Computed values

| Crystal | Symmetry | Case | Method | Principal ¹⁷O hyperfine value (smallest in size) [MHz] | Principal ¹⁷O hyperfine value (middle in size) [MHz] | Principal ¹⁷O hyperfine value (largest in size) [MHz] | Core-polarization part of the isotropic ¹⁷O hyperfine coupling [MHz] |
|---|---|---|---|---|---|---|---|
| sapphire (alumina) | - | hafnium–calcium complex (Hf_{Al}–Ca_{Al}), charge +2, spin 1, about C1 symmetry, nucleus: O with 4 Al at 1.88 to 2.16 Å and 1 O at 2.13 Å, 7.15 Å from the atom with the most spin | HSE06 hybrid DFT | 9.96 | 10.1 | -108 | 33.1 |
| α-quartz silica | P3221 | silicon-site iridium (Ir_{Si}), charge -1, spin 1, about C2 symmetry, nucleus: O with 1 Si at 1.60 Å and 1 Ir at 1.95 Å, 1.95 Å from the atom with the most spin, mean of 2 alike | HSE06 hybrid DFT | 4.33 | 6.10 | -26.6 | 7.78 |